Simulation summary

Crystal & Symmetry & Case & Functional & Remark & Electron affinity [eV] \\
\hline
CuLaCaTe$_3$(010) surface & P2$_1$/m, no. 11 & 8.6 Å film & TM & - & 3.29 \\
HMnCl$_3$ & P-1, no. 2 & atomically thin sheet, 1 layer & SOGGA & not the ground state & 4.17 \\